We ran PET-OMAD-S (machine-learned potential) on InSc4AlSb6 [Cm] and found that its shear modulus (Hill average) is 5.99 GPa, its Young's modulus (Hill average) is 17.21 GPa, its Poisson's ratio (Hill average) is 0.436, its longitudinal speed of sound in a polycrystal is 3.492 km/s, its transverse speed of sound in a polycrystal is 1.177 km/s and its elastic Debye temperature is 123.5 K.
When ZrSiC2 [P6_3mc] is calculated with PET-OMAD-S (machine-learned potential), the shear modulus (Hill average) is 56.21 GPa, the Young's modulus (Hill average) is 151.0 GPa, the elastic constant C11 is 260.1 GPa, the elastic constant C12 is 99.40 GPa, the elastic constant C13 is 103.8 GPa and the elastic constant C33 is 312.4 GPa.
We ran PBEsol on TlGaSe2 [I4/mcm] and found that its shear modulus (Hill average) is 16.35 GPa, its Young's modulus (Hill average) is 42.09 GPa, its elastic constant C11 is 49.57 GPa, its elastic constant C12 is 20.83 GPa and its elastic constant C13 is 18.23 GPa.
When Lu2HgS4 [Fd-3m] is calculated with MACE-MPA-0 (machine-learned potential), the shear modulus (Hill average) is 20.56 GPa, the Young's modulus (Hill average) is 55.38 GPa, the elastic constant C11 is 78.44 GPa, the elastic constant C12 is 51.02 GPa, the elastic constant C44 is 26.99 GPa and the Poisson's ratio (Hill average) is 0.347.